Calculated properties

compound & space group & functional & calculated VBM–CBM gap [eV] & observed \\
\hline
BaPtV2O8 & #12 & r²SCAN & 2.06 & - \\
CeZnPO & #166 & r²SCAN & 0.54 & - \\
LaMnTeO6 & #15 & r2SCAN+U & 1.34 & - \\
Ag2CdSiSeS3 & #8 & r²SCAN & 1.22 & - \\
SiSe2 & P21/c & r2SCAN+rVV10 & 2.52 & SiSe2 (phase not stated): band gap 2.4 eV \\
SrP3 & C2/m & r²SCAN & 0.58 & - \\
AgB3O5 & Pna21 & r²SCAN & 2.71 & - \\
Cs3V2Br9 & P63/mmc & r2SCAN+U+rVV10 & 1.03 & - \\